Simulation summary

| Compound | Symmetry | Case | Theory | Remark | Result | experiment |
|---|---|---|---|---|---|---|
| trigonal selenium | P3121 | +1% uniaxial strain along [0001] | rVV10 | - | calculated VBM–CBM gap 0.47 eV | unstrained Se (grey (trigonal), P3121): band gap 1.8 eV |
| YAgO2 | P63/mmc | at 4 GPa | r²SCAN | without LO-TO splitting | ω_max(Γ) 677 1/cm | - |
| B2 AlPd | Pm-3m | +1.2% biaxial strain in the (001) plane | PET-MAD-S 1.6 (machine-learned potential) | - | lowest Γ-point phonon frequency excluding acoustic modes (imaginary reported as negative) 230.8 1/cm | - |
| Cs2TeO4 | I-42m | - | DFT-LDA | - | volume per atom 30.9 Å³/atom | - |
| Ti5Ru | Cmmm | - | GGA-PBEsol | - | N(E) within ~0.2 eV of E_F 1.273 states/eV per atom | - |
| BaSr2Mg6N6 | P-31m | - | PET-OMat-S+D3(BJ) (machine-learned potential) | - | average κ_L at 300 K 5.990 W/mK; lattice thermal conductivity κ_⊥ (normal to c) at 300 K 6.800 W/mK; lattice contribution to the c-axis thermal conductivity at 300 K 4.368 W/mK; orientation-averaged phonon thermal conductivity at 300 K for isotopically pure material 6.064 W/mK | - |
| KCsO2 | C2/c | - | r²SCAN | - | effective mass of electrons 1.01 m0 | - |
| distrontium germanide | Fm-3m | - | SevenNet-0 (machine-learned potential) | - | lowest Γ-point phonon frequency excluding acoustic modes (imaginary reported as negative) 92.49 1/cm | - |
| Zr2HfScN | P4/mmm | - | mBEEF | - | formation enthalpy -0.74 eV per atom | - |
| Sn3Ge4S3Se4 | R3m | - | r²SCAN | doubtful: it relaxed to a cell whose proportions differ from the given one's by over 8% | volume per atom 24.7 Å³/atom | - |
| Cd3MgSe3Te | P3m1 | - | GW (G₀W₀@r2SCAN) | - | calculated minimum direct band gap 1.376 eV | - |
| Al3RhCo2 | Cmmm | - | r²SCAN | without LO-TO splitting | ω_max(Γ) 393 1/cm | - |
| GaPt2CaSr | Imm2 | - | HSEsol | without LO-TO splitting | ω_max(Γ) 221 1/cm | - |
| Mo3TiC2Sn2 | P3m1 | - | GGA-PBEsol | doubtful: the average over energy may be far from the value at the Fermi level itself, and can even change the other way | N(E) within ~0.2 eV of E_F 0.535 states/eV per atom | - |
| AgCs4I3 | Cmmm | at 4 GPa | HISS+SOC | - | calculated VBM–CBM gap 1.95 eV | - |
| Ni3Sb | Pm-3m | - | HSE | without LO-TO splitting | ω_max(Γ) 254 1/cm | - |